DFT results

TM gives tetragonal IrRh2Zn (100) in I-4m2, tetragonal (7.6-Å-thick slab) an electronic density of states near the Fermi level (within about 0.2 eV) of 0.990 states/eV per atom.

PBEsol gives a neutral S vacancy defect (Vac_S) (site 2 of 8) in a sheet of TiMo4S8Se2 (30 atoms/cell) a computed largest spacing between adjacent energy levels near the Fermi level of 0.383 eV and a computed occupied-unoccupied gap of 0.181 eV.

PBEsol predicts that cubic Sc2RhZn (110) in Fm-3m, cubic (9.2-Å-thick slab) has an electronic density of states near the Fermi level (within about 0.2 eV) of 0.880 states/eV per atom.

LDA gives substitutional Sb on the Ti site (Sb_Ti) in vacancy-ordered double perovskite Rb2TiBr6 (1 out of 4) (remark: doubtful: it includes the strain energy of another functional's geometry) a ΔE_sub of 3.72 eV.

PBEsol predicts that tetragonal Cr2Co5Ni in I4/mmm, tetragonal (remark: doubtful) has a ΔEf of 0.01 eV per atom.

PBEsol gives substitutional Zn on the Tl site (Zn_Tl) (site 1 of 2) in rhombohedral RbScTl2Cl6 in R3, rhombohedral (12.5% Zn doping) a net spin magnetisation per cell of 0.997 Bohr magnetons and a largest local magnetic moment (spin contribution) of 0.238 Bohr magnetons.

r2SCAN gives tetragonal Ca4PtBiO in I4mm, tetragonal an electronic density of states near the Fermi level (within about 0.4 eV) of 0.311 states/eV per atom.

PBEsol predicts that a neutral Ni vacancy in Mg4RhNi in P4/mmm (24-atom cell) has an electronic density of states near the Fermi level (within about 0.4 eV) of 0.423 states/eV per atom.

HSE06 gives the (110) surface of Cu2SnS2Se in Cmc21 (17.3 Å film) a computed band gap of 0.61 eV.

TASK predicts that a neutral Pt vacancy defect (Vac_Pt) in rhombohedral Mg4Rh2PtAu in R-3m, rhombohedral (32 atoms/cell) has an electronic density of states near the Fermi level (within about 0.4 eV) of 0.234 states/eV per atom.

HSE06 gives the (100) surface of Sc5NO5 in C2/m (4.7 Å film) an electronic density of states near the Fermi level (within about 0.2 eV) of 0.263 states/eV per atom.

LDA gives trigonal CoAs2O6 (11-20) in P-31m, trigonal (9.6-Å-thick slab) (remark: not the ground state) a computed band gap of 0.00 eV.

r2SCAN+D4 gives tetragonal FrAuI2Cl in I4/mmm, tetragonal a directionally averaged hole effective mass (harmonic mean) of 0.270 m0.

r2SCAN+D3(BJ)-ATM+SOC gives cubic YPo in Fm-3m, cubic a computed band gap of 0.00 eV.

PBEsol predicts that a neutral Li-on-Re antisite (Li_Re) in rhombohedral LiReO3 in R3c, rhombohedral (40-atom host supercell, chemical potentials taken from the elemental phases) has an energy of formation of -1.95 eV.

r2SCAN gives the (100) surface of Ba3LaO4 in I4/mmm (13.4 Å film) a surface energy of 0.38 J/m².